- Si_Ga at the interface of Al(001) with As-terminated GaAs(001), 1.56×10¹⁴ per cm²: HSE06 (remark: an idealized interface; the same calculation in r2SCAN failed its lab check on Si and Ge) energy for Ga-site substitution in the GaAs interior with respect to the main interfacial site 0.81 eV, impurity energy on the Ga sublattice in the fourth atomic plane of GaAs, referenced to the principal interfacial site 0.29 eV, energy change on moving the impurity from the main interface site to the Ga site in the second atomic layer of GaAs 0.00 eV
- Zn replacing Ge or Si at the interface between Ge and the Si(111) substrate, 1.95×10¹⁴ per cm²: r2SCAN substitutional impurity energy in the second atomic plane of germanium, referenced to the principal interface site 0.00 eV, energy difference ΔE for Ge-site substitution in bulk-like Ge, measured from the main interface site -0.10 eV
- F as an interstitial at the interface of PtSi(110) on Si(111), 1.3×10¹⁴ per cm²: r2SCAN (remark: another sort of site lies lower; a nearly equal site gives another shift; an idealized interface; this method failed its lab check) interstitial site energy in the bulk-like region of Si, referenced to the main interfacial site 1.72 eV, relative energy of the interface interstitial (main interface site as zero) 0.00 eV, relative defect energy of X_Pt in the interface, referred to the main interface site -0.50 eV, E(interstitial in PtSi bulk) − E(main interface site) 2.68 eV, energy for Pt-site substitution in the PtSi interior with respect to the main interfacial site 1.54 eV
- Te in place of Si at the interface of C54-TiSi2(010) on Si(001), 1.35×10¹⁴ per cm²: r2SCAN (remark: a nearly equal site gives another shift; the contact is strongly strained; an idealized interface; this method failed its lab check) impurity energy on the silicon sublattice deep inside the C54-TiSi2 layer, measured from the main interface site 0.66 eV
- carbon replacing silicon at the sevenfold interface between CoSi2(001) and Si(001), 1.69×10¹⁴ per cm²: r2SCAN (remark: another sort of site lies lower; the contact is strongly strained; an idealized interface; this method failed its lab check) energy difference ΔE for Si-site substitution in bulk-like Si, measured from the main interface site -0.05 eV, E(Si site, 7th Si atomic layer) − E(main interface site) -0.08 eV, energy change on moving the impurity from the main interface site to a substitutional site in the third atomic layer of Si 0.00 eV, substitutional impurity energy in the second atomic plane of silicon, referenced to the principal interface site 0.41 eV, total energy with the impurity replacing Si in the first atomic layer of Si minus that with it at the main interface site 0.66 eV, relative energy of the interface interstitial (main interface site as zero) 0.03 eV
- interstitial H at the Ge/Si0.25Ge0.75(001) interface, 1.59×10¹⁴ per cm²: HSE06 (remark: the alloy is an ordered stand-in) E(interstitial in Si0.25Ge0.75 bulk) − E(main interface site) -0.11 eV, relative energy of the interface interstitial (main interface site as zero) 0.00 eV, interstitial site energy in the bulk-like region of Ge, referenced to the main interfacial site 0.06 eV
- Pt_Au at the Au(001)/β-Ga2O3(100) interface, 2.83×10¹⁴ per cm²: r2SCAN (remark: an idealized interface; this method failed its lab check on Si and Ge) total energy with the impurity replacing Au in the first atomic layer of Au minus that with it at the main interface site 0.44 eV, substitutional impurity energy in the second atomic plane of gold, referenced to the principal interface site 0.00 eV, energy difference ΔE for Au-site substitution in bulk-like Au, measured from the main interface site -0.07 eV
- Te in place of P at the interface of Au(001) on InP(001), 1.43×10¹⁴ per cm²: r2SCAN (remark: a lone dopant may differ; an idealized interface; this method failed its lab check on Si and Ge) energy for P-site substitution in the InP interior with respect to the main interfacial site 0.87 eV, ΔE (replacing P in InP atomic layer 6, with respect to the main interface site) 0.57 eV, impurity energy on the P sublattice in the fourth atomic plane of InP, referenced to the principal interfacial site 0.33 eV, energy change on moving the impurity from the main interface site to the P site in the second atomic layer of InP 0.00 eV
- Fe as an interstitial at the interface of SiO2 on Si(001), model with a dimer, 1.69×10¹⁴ per cm²: HSE06 (remark: this method puts another site lower; energies inside the insulator are largely the cost of charging the slab; an idealized interface; this method failed its lab check) interstitial site energy in the bulk-like region of Si, referenced to the main interfacial site -0.23 eV, relative energy of the interface interstitial (main interface site as zero) -0.14 eV
- Se in place of Si at the interface of SiO2 on Si(110), abrupt model, 1.59×10¹⁴ per cm²: r2SCAN (remark: another sort of site lies lower; energies inside the oxide are probably several eV too high; an idealized interface; this method failed its lab check) energy for Si-site substitution in the SiO2 interior with respect to the main interfacial site 7.92 eV, energy for O-site substitution in the SiO2 interior with respect to the main interfacial site -0.97 eV
- Ge substituting for Al, Ga or In at the In0.5Al0.5As/In0.5Ga0.5As(001) interface, 1.44×10¹⁴ per cm²: r2SCAN energy change on moving the impurity from the main interface site to the In site in the second atomic layer of In0.5Ga0.5As 0.02 eV, energy for Al-site substitution in the In0.5Al0.5As interior with respect to the main interfacial site 0.15 eV, energy for In-site substitution in the In0.5Al0.5As interior with respect to the main interfacial site 0.09 eV
- C in place of As or P at the interface of In0.5Ga0.5P on GaAs(001), 1.56×10¹⁴ per cm²: r2SCAN energy for As-site substitution in the GaAs interior with respect to the main interfacial site 0.01 eV, energy at the As site in the seventh atomic layer of GaAs relative to the main interface site 0.01 eV, energy difference (As site in the 3rd atomic plane of GaAs minus main interface site) 0.03 eV, energy change on moving the impurity from the main interface site to the As site in the first atomic layer of GaAs 0.00 eV, energy change on moving the impurity from the main interface site to the P site in the second atomic layer of In0.5Ga0.5P 0.06 eV, energy for P-site substitution in the In0.5Ga0.5P interior with respect to the main interfacial site 0.20 eV